DFT results

SrSe·2H$_{2}$O in P4mm by r²SCAN+rVV10 -> volume 12.1 Å³/atom
FeScIrO$_{6}$ in P312 by r²SCAN+U -> volume 11.2 Å³/atom
OsV2O6 in P42/mnm by r²SCAN+U -> volume 10.3 Å³/atom
AcAlCl6 in P-4 by r²SCAN+rVV10 -> volume 33.6 Å³/atom
lithium osmate (LiOsO$_{3}$) in Im-3 by r²SCAN -> volume 10.0 Å³/atom
Pb(PF$_{6}$)$_{2}$ in P-4m2 by r²SCAN+rVV10 -> volume 14.0 Å³/atom
Na$_{2}$Be$_{4}$CP$_{2}$ in I4/mmm by r²SCAN+rVV10 -> volume 12.3 Å³/atom
BaAgSF in P4/nmm by HSE06 -> volume 21.2 Å³/atom